{"formula": "Hf2ZrNi4Ge2Si2", "sg": "No. 71", "xc": "DFT-PBEsol", "E_form [eV/atom]": -0.89}
{"formula": "FeCoPd6", "sg": "No. 123", "case": "under 10 GPa", "xc": "DFT-PBEsol", "density of states N(E) averaged over approximately E_F ± 0.2 eV [states/eV per atom]": 1.272, "spin polarization ratio near the Fermi energy [%]": -59.91, "largest on-site spin moment [μB]": 3.211}
{"formula": "IrSbTe", "sg": "No. 198", "case": "ε_biax = -1% in the (111) plane", "xc": "hybrid DFT (HSE06)", "CBM effective mass [m₀]": 0.73}
{"formula": "GeTe3", "sg": "No. 11", "xc": "DFT (LDA)", "remark": "doubtful: it includes the strain energy of another functional's geometry", "E_form [eV/atom]": 0.03}
{"formula": "scandium nitride (ScN)", "sg": "No. 136", "xc": "DFT-PBEsol", "computed minimum direct energy gap [eV]": 2.201, "observed": "ScN (rock-salt, Fm-3m): smallest direct gap = 2.1 eV"}
{"formula": "CaIrO3-type magnesium metasilicate", "case": "under 1.5 GPa", "xc": "TASK", "reflectance at 589 nm [%]": 6.101, "real refractive index (589 nm)": 1.656, "extinction coefficient at 589 nm": 0.000, "real refractive index (193 nm)": 1.761, "extinction coefficient at 193 nm": 0.000, "observed": "MgSiO3 (clinoenstatite) at ambient pressure: refractive index = 1.66 (at 589 nm, single value)"}
{"formula": "Hf5Se4", "sg": "No. 87", "xc": "vdW-DF2", "E_form [eV/atom]": -0.77}
{"formula": "silver metasilicate (Ag2SiO3)", "sg": "No. 19", "xc": "DFT (r2SCAN)", "CBM effective mass [m₀]": 0.50}